Calculated properties

Formula & Case & Theory & Remark & Result \\
\hline
amorphous InGaZnO$_4$ generated with a cooling rate of 270 K/ps & O atom (bonded to 2 In and 2 Zn; 3.24 Å from the defect) at interstitial H (charge +1; as a hydroxyl; nearest metals Zn at 2.3 Å, In at 2.5 Å, Zn at 2.8 Å, In at 2.9 Å and Zn at 3.1 Å) & HSE06 on r2SCAN geometries & such values missed their lab check; a learned potential made the glass; the sign means little, as η is near 1 & NQCC C_Q for ¹⁷O 1.93 MHz \\
indium zinc oxide (amorphous, 1 In per 5 Zn) & O atom (bonded to 4 Zn; 2.38 Å from the defect) at interstitial H (charge -1; as H on metal; nearest metals Zn at 1.6 Å, Zn at 1.7 Å, Zn at 2.7 Å, Zn at 2.7 Å and Zn at 2.8 Å) & HSE06 on r2SCAN geometries & such values missed their lab check; a learned potential made the glass; usually not the lowest form at this charge & NQCC C_Q for ¹⁷O -1.74 MHz \\
amorphous In-Ga-Zn oxide (In:Ga:Zn = 2:1:1) & O atom (bonded to 2 In and 1 Ga; 3.24 Å from the defect) at an O vacancy (charge 0; the missing O was bonded to 2 In and 1 Ga; nearest metals In at 1.6 Å, In at 1.8 Å, In at 2.7 Å, Ga at 2.8 Å and Ga at 3.4 Å) & HSE06 on r2SCAN geometries & such values missed their lab check; a learned potential made the glass & NQCC C_Q for ¹⁷O 5.96 MHz \\
indium gallium oxide (amorphous, 3 In per 1 Ga) & O atom (bonded to 4 In at 2.12 to 2.50 Å), non-defective cell, melt-quench realization 3 & HSE06 on r2SCAN geometries & such values missed their lab check; a learned potential made the glass & NQCC C_Q for ¹⁷O 3.19 MHz \\
amorphous mixed oxide of indium, gallium and zinc in the atomic proportions 4:2:3 & O atom (bonded to 3 In and 1 Ga; 3.91 Å from the defect) at interstitial H (charge -1; as H on metal; nearest metals Zn at 1.7 Å, Zn at 1.8 Å, In at 2.4 Å, In at 3.2 Å and Ga at 3.2 Å) & LAK on r2SCAN geometries & such values missed their lab check; a learned potential made the glass; usually not the lowest form at this charge; includes a lasting rearrangement of the glass; the sign means little, as η is near 1 & NQCC C_Q for ¹⁷O -1.47 MHz \\
amorphous Ga-Zn oxide (Ga:Zn = 1:1) & O atom (neighbours Ga at 1.85 Å (which has 3 O), Ga at 1.88 Å (4 O), Zn at 1.92 Å (3 O); 2.8 Å from the defect) at an O vacancy (charge 0; the missing O was bonded to 2 Ga and 2 Zn; nearest metals Zn at 1.7 Å, Ga at 1.8 Å, Ga at 1.8 Å, Zn at 2.6 Å and Zn at 3.1 Å) & LAK on r2SCAN geometries & such values missed their lab check; a learned potential made the glass & NQCC C_Q for ¹⁷O 5.97 MHz; η$_Q$ 0.45 \\
amorphous In-Ga-Zn oxide (In:Ga:Zn = 1:4:1) & O atom (of a hydroxyl; neighbours Ga at 1.86 Å (which has 4 O), Zn at 2.02 Å (5 O); H at 0.969 Å; 0.97 Å from the defect) at interstitial H (charge +1; as a hydroxyl; nearest metals Ga at 2.3 Å, Zn at 2.5 Å, Ga at 2.5 Å, Ga at 2.5 Å and Zn at 2.8 Å) & LAK on r2SCAN geometries & such values missed their lab check; a learned potential made the glass & NQCC C_Q for ¹⁷O 7.24 MHz; η$_Q$ 0.88 \\
indium zinc oxide (amorphous, 5 In per 1 Zn) & O atom (bonded to 3 In and 1 Zn at 2.08 to 2.20 Å), non-defective cell, melt-quench realization 2 & LAK on r2SCAN geometries & such values missed their lab check; a learned potential made the glass & NQCC C_Q for ¹⁷O 4.82 MHz \\
indium zinc oxide (amorphous, 1 In per 1 Zn) & O atom (bonded to 3 In and 1 Zn; 2.49 Å from the defect) at an O vacancy holding one H (charge -1; as H on metal; the missing O was bonded to 4 In; nearest metals In at 1.9 Å, In at 2.1 Å, In at 2.3 Å, In at 2.6 Å and Zn at 3.1 Å) & LAK on r2SCAN geometries & such values missed their lab check; a learned potential made the glass; it may ionize in a larger cell; metals trap two of the electrons, and in HSE06 such forms are almost never as stable as charge +1 & NQCC C_Q for ¹⁷O 2.43 MHz \\